LDA run on GeSi7C4 (P3m1) finished: average DOS within approximately ±0.4 eV of the Fermi level = 0.206 states/eV per atom
GGA-PBE run on monoclinic LaO6ScY2 (Cm), in the unit cell of LaY2LuO6 finished: mean nearest-neighbour (NN) spacing = 2.208 angstrom, average distance from the Sc site to its 6 nearest neighbors = 2.231 angstrom
PET-OMat-S (machine-learned potential) run on Ir4GeSi3 (Pm) (remark: without LO-TO splitting) finished: highest Γ-point phonon frequency = 411 1/cm
GGA-PBEsol run on orthorhombic Ge2I3S2Sb (Cmcm), under an applied pressure of 0.5 GPa (remark: doubtful) finished: harmonic mean of the directional hole effective masses = 1.479 m0